| formula | space group | case | theory | result |
|---|---|---|---|---|
| AuBS2 | I-42d | - | DFT-r2SCAN | V/N 16 Å³/atom |
| Ti$_3$Ta$_2$V$_4$WO$_{20}$ | Cmmm, orthorhombic | transition: Néel | r2SCAN+U fit to orders | mean-field Néel temperature T_N from energy mapping 204 K; Curie-Weiss temperature from energy mapping 82 K; spin-wave bandwidth (total-energy mapping method) 82 meV; magnon speed from a fit to the energies of magnetic configurations 6.7 km s⁻¹ |
| NdCrSe$_3$ (neodymium chromium selenide) | Pnma, orthorhombic | - | DFT-r2SCAN | electron effective mass for density of states calculations 0.49 mₑ; hole DOS mass 0.64 mₑ; smallest splitting between the lowest and next conduction bands near the conduction band minimum 0.35 eV; lightest principal electron mass 0.34 mₑ; maximum directional electron effective mass 0.80 mₑ; absolute CBM offset between spin channels 0.00 eV |
| Cs$_2$BeSnTe$_4$ (cesium beryllium tin telluride) | Fddd, orthorhombic | (011) slab | r2SCAN+rVV10 | surface energy 0.2 J m⁻² |